formula	space group	theory	remark	mixing energy relative to PdTeI₂ and PdSeI₂ in the P21/m structure [meV per atom]
Pd₄TeSe₃I₈	Cm	r2SCAN+D3(BJ)	doubtful: the cell and its end members may not have kept one structure	-4.302